DFT results

## Nb2TaAl in P4/mmm
PBEsol results
formation energy per atom: -0.16 eV per atom